We ran r2SCAN-D4//ωB97X-D3(BJ) on gaseous WF5(NEt2) (name: (diethylamido)pentafluorotungsten) (remark: not checked against measurements) and found that its vertical IP is 9.58 eV, its vertical electron affinity EA_v is 1.77 eV, its electron affinity (adiabatic) is 2.18 eV and its anion VDE is 2.51 eV.